r²SCAN+U gives GaVO3 (space group P2_1/m) an elastic tensor component C11 of 310 GPa, an elastic tensor component C12 of 68.6 GPa, an elastic tensor component C13 of 44.9 GPa, an elastic tensor component C22 of 259 GPa, an elastic tensor component C23 of 71.7 GPa and an elastic tensor component C33 of 215 GPa.